Compound; Space group; Case; Theory; Remark; Result
amorphous In-Ga-O with In:Ga = 3:1; -; "In atom (bonded to 5 O; 3.89 Å from the defect) at an O vacancy (charge +2; the missing O was bonded to 2 In and 1 Ga; nearest metals Ga at 2.3 Å, In at 2.5 Å, In at 2.5 Å, Ga at 2.6 Å and In at 2.9 Å)"; DFT (r2SCAN); "not checked against measurements; a learned potential made the glass; without the cell's charged background, about 0.2 eV higher per unit of positive charge; with the core hole its sign may differ"; "initial-state In 1s core-level binding energy shift relative to the In average in the defect-free film 0.20 eV; defect-induced initial-state shift in the In 1s binding energy of the same atom 0.25 eV"
TaP; I41md; free-standing 3.04 nm thick (112) film, 28 atomic layers, unlike faces with the top one Ta-terminated; DFT (r2SCAN); magnetic here, unlike the bulk, perhaps spuriously; "relaxed interlayer distance between layers 1 and 2 from the top (negative because their order is reversed) -0.052 Å; optimized spacing between layers 2 and 3, counted from the top surface 1.972 Å; optimized spacing between layers 3 and 4, counted from the top surface 0.463 Å"
dried a-SiO2 with strained, exposed Si atoms and 1.4 free OH groups per nm²; -; N atom (bonded to H, C and Si, and to Si of the surface) of intact adsorbed SiH2(NHtBu)2, coverage 0.69 per nm²; r2SCAN on r2SCAN+rVV10 geometries; "one small patch, and a learned potential made the glass; the surface is metastable, as it has a lower form"; "ground-state q_Bader(N) -1.60 e; Bader charge of N with the core hole (hole charge included) -1.45 e; Bader electron gain ΔN of the adsorbate in response to core ionization (overestimates the transferred charge) 0.15"
the aqueous cleavage of the Si-O bond of SiH-O at a corner of the cage Si4O6, whose other corners bear H (a cluster model of hydrogen silsesquioxane) by H3PO4; -; 3 further explicit waters, etchant at 1 mol/L, associative path; ωB97M-V/SMD//B3LYP-D4; this method missed its lab check; adduct-intermediate electronic energy measured from the reactants at infinite separation -36.9 kJ mol⁻¹
reaction MoH2(NH3)Cp2* → MoH2Cp2* + NH3* on Mo/N-terminated β-Mo2N(001); -; -; r2SCAN+rVV10//rev-vdW-DF2; "the same calculation in rev-vdW-DF2 missed its lab check; an adsorbate's ring lies on the surface, and has nearly left its metal; the barrier may be far too high, as the path may not begin at the reactant's lowest pose"; E_a from the adsorbed reactant 1.39 eV
gallium nitride; No. 186; N interstitial at an a-type TED, Burgers vector 1/3⟨11-20⟩, line along [0001], glide plane (1-100), core structure: 5/7 ring, one defect per 10.4 Å of line; DFT (r2SCAN); -; "core-centre distance of the minimum-energy site, charge +1 0.5 Å; excess Voronoi cell volume in the defect-free core at its preferred segregation site (charge state +1) -1.6 %"
h-boron nitride; -; Si–vacancy defect pair (Si_B–V_B), at the measured lattice, charge -3, spin 1/2, about C1 symmetry, nucleus: N with 2 B at 1.43 Å and 1 Si at 1.80 Å, 1.8 Å from the atom with the most spin; hybrid DFT (HSE06); -; net p-electron spin within the atom's projector augmented-wave sphere 0.027 electrons
W; Im-3m; V migration by the vacancy mechanism, path: the lowest for long-range travel, on W's site, paired with a vacancy of W; RPBE; "a rival form or path lies close; the same calculation in PBEsol missed its lab check"; "minimum eigenvalue of ΔP_ij = P_ij(saddle) − ⟨P_ij(ground state)⟩, averaged over orientations, P being the elastic dipole tensor (positive for expansion) -5.0 eV; intermediate principal component of the activation elastic dipole, saddle point minus orientation-averaged ground state (positive if it expands the crystal) 4.3 eV; highest principal value of the activation elastic dipole tensor (saddle point minus orientation-averaged ground state, positive for expansion) 4.6 eV"